Task: estimate the r²SCAN+rVV10 result for Pd8Si (I4/mmm, No. 139).
Answer: volume 14.3 Å³/atom

Q: What does r2SCAN meta-GGA give for Pd8Pu (I4/mmm, No. 139)?
A: The formation energy is -0.38 eV/atom.

Task: estimate the r2SCAN meta-GGA result for the (231) surface of FeIr4 (I4/m).
Answer: work function 4.96 eV

Q: What does r2SCAN meta-GGA give for a (123)-oriented Fe5GeNi6 surface (Immm, No. 71) (remark: on (123), C next to Fe, H to Fe and Ni)?
A: The barrier to splitting gaseous CH4 in r2SCAN is 0.839 eV and the transition-state energy for splitting CH4 in r2SCAN is 0.84 eV.

Task: estimate the r²SCANh result for AgIrO8S2 (C2/m, No. 12).
Answer: formation energy -1.12 eV/atom

Task: estimate the r²SCAN+rVV10 result for K8Pb3ZnCl16 (C2/m).
Answer: volume 29.4 Å³/atom

Task: estimate the r2SCAN meta-GGA result for InPt2Y (P6_3/mmc, No. 194).
Answer: magnetic moment 0.00 μB/atom

Q: What does r2SCAN meta-GGA give for Cu2Li5Ni3O10 (P-1, No. 2)?
A: The formation energy is -1.42 eV/atom.

Q: What does r2SCAN meta-GGA give for As2BaCu6 (P4/mmm, No. 123)?
A: The magnetic moment is 0.00 μB/atom.

Q: What does r²SCAN+rVV10 give for BiSc3Te2 (Cmcm)?
A: The volume is 26.1 Å³/atom.

Q: What does r2SCAN meta-GGA give for a (101)-oriented KO6SbTe surface (Imma, No. 74)?
A: The surface energy is 1.05 J/m2.

Task: estimate the r²SCAN+rVV10 result for Co2Fe7 (P-3m1, No. 164).
Answer: shear modulus 105 GPa and Young's modulus 268 GPa

Task: estimate the r2SCAN meta-GGA result for K2Sn3O7 (Pnma).
Answer: volume 14.1 Å³/atom

Q: What does r²SCAN+rVV10 give for AgGe2Te3 (P-1, No. 2)?
A: The magnetic moment is 0.00 μB/atom.

Task: estimate the r2SCAN meta-GGA result for In4La2Pd3 (Pnma, No. 62).
Answer: bulk modulus 85 GPa

Q: What does r²SCAN+rVV10 give for GeSbTe3 (R-3, No. 148)?
A: The density is 5.86 g/cm³, the energy above competing phases is -15 meV/atom and the cohesive energy is 2.98 eV/atom.